Calculated properties

Cu3Sn (P63/mmc), (0001) surface, 4.3 Å film; r2SCAN; density of states within about 0.2 eV of the Fermi level: 0.501 states/eV per atom
HfZrN (Pmn21), (100) surface, 8.1 Å film; PBEsol; density of states within about 0.2 eV of the Fermi level: 0.795 states/eV per atom
TiGe2, (010) film, about 11 Å thick; PBE; density of states within about 0.2 eV of the Fermi level: 0.519 states/eV per atom
ZrNiSi2 (Pmn21), (100) surface, 7.7 Å film; optB86b-vdW; density of states within about 0.2 eV of the Fermi level: 0.343 states/eV per atom